| formula | space group | functional | result |
|---|---|---|---|
| AcWO₄F | #12 | DFT (r2SCAN) | field gradient Vzz (Ac) -20.3 ×10²¹ V/m²; field gradient's asymmetry (Ac) 0.13; field gradient Vzz (W) 15.5 ×10²¹ V/m²; field gradient's asymmetry (W) 0.36; field gradient Vzz (F) -1.69 ×10²¹ V/m²; field gradient's asymmetry (F) 0.70 |
| NaCa₃RhO₆ | #167 | DFT (r2SCAN) | volume 12.3 Å³/atom |
| PdCu₅Ge₂ | #55 | DFT (r2SCAN) | plasma frequency 6.61 eV; rms Fermi velocity 7.98 ×10⁵ m/s; resistivity times mean free path 9.34 ×10⁻¹⁶ Ω m²; lowest plasma frequency 6.27 eV; highest plasma frequency 6.84 eV; resistivity times mean free path along best axis 8.53 ×10⁻¹⁶ Ω m² |
| WIr₂ | #62 | DFT (r2SCAN) | bulk modulus 370 GPa |
| Sc₃TiCo₄ | #123 | DFT (r2SCAN) | magnetisation 0.14 T; spin polarisation at Fermi level 46 % |
| LaGdZn₂Sb₂O₂ | #99 | DFT (r2SCAN) | mean electron mass 0.20 m_e |
| rorisite (calcium chlorofluoride) | - | hybrid DFT (HSE06) | theoretical band gap 7.29 eV |
| graftonite Fe3(PO4)2 | P21/c | r2SCAN+U | elastic constant (C44) 37.9 GPa; elastic constant (C55) 34.4 GPa; elastic constant (C66) 52.3 GPa; elastic constant (C15) 8.7 GPa; elastic constant (C25) -3.0 GPa; elastic constant (C35) 7.7 GPa |
| Cs2UI4Cl2 | C2/m | r2SCAN+U | mean Bader basin volume (Cs) 41.9 Å³; mean Bader basin volume (U) 20.9 Å³; mean Bader basin volume (I) 53.7 Å³; mean Bader basin volume (Cl) 36.3 Å³ |
| Na3Ca2PuO6 | C2/m | r2SCAN shifted to the HSE06 gap | refractive index at 589 nm (perpendicular to the ab plane) 1.81; refractive index at 589 nm (along b) 1.88; refractive index at 589 nm (at 3° from a) 1.89 |
| Cs2CeW3O12 | R-3m | DFT (r2SCAN) | field gradient Vzz (Cs) -0.71 ×10²¹ V/m²; field gradient's asymmetry (Cs) 0.00; quadrupole coupling size (Cs) 0.059 MHz; highest NQR line (Cs) 0.013 MHz; field gradient Vzz (Ce) -2.28 ×10²¹ V/m²; field gradient's asymmetry (Ce) 0.00 |
| Cu2ZrSe2S | C2/m | DFT (r2SCAN) | bulk modulus 55 GPa |
| NaPdIO6 | P-31c | DFT (r2SCAN) | hole mass (in the ab plane) 5.6 m_e; hole mass (along c) 6.2 m_e |
| Li₂AuBi | #216 | hybrid DFT (HSE06) | theoretical band gap 0.00 eV |
| AcPa₃O₈ | #166 | DFT (r2SCAN) | theoretical whole band gap of the insulating spin 4.10 eV |
| Sc3SbO7 | Cmcm | DFT (r2SCAN) | electrons per atom (filled shells, O 2p) 5.0; band centre from the valence band top (filled shells, O 2p) -2.48 eV |
| FeCr(PO4)2 | R3 | r2SCAN+U | electron density of states mass 8.8 m_e; effective density of conduction states at 300 K 6.6e+20 per cm³; distance to the next conduction band of its spin 0.00 eV; distance to the conduction bottom of the other spin 0.07 eV; hole density of states mass 18 m_e; effective density of valence states at 300 K 2e+21 per cm³ |
| platinum(III) bromide (PtBr₃) | #148 | r2SCAN+rVV10 | elastic constant (C15) 3.0 GPa |
| CaMgAg₄ | #216 | DFT (r2SCAN) | volume 20.6 Å³/atom |
| MgGaAlTe2Se2 | C2 | r2SCAN+rVV10 | bulk modulus 36 GPa |
| C₁₀H₁₀CdCl₂N₂S₂ | #43 | r2SCAN+rVV10 | energy of formation -0.19 eV/atom |
| C₇H₇N₅O₃ | #2 | r2SCAN+rVV10 shifted to the HSE06 gap | refractive index at 589 nm (at 21° from a) 1.58; refractive index at 589 nm (at 12° from b) 1.98; refractive index at 589 nm (at 13° from c) 2.03 |
| Sc₂SiAs | #63 | DFT (r2SCAN) | permittivity at 633 nm (ε1) 10; permittivity at 633 nm (ε2) 12 |
| SrAg₂CuF₆ | #14 | r2SCAN+U | field gradient Vzz (Cu) -25.0 ×10²¹ V/m²; field gradient's asymmetry (Cu) 0.17; quadrupole coupling size (Cu) 133 MHz; highest NQR line (Cu) 66.8 MHz |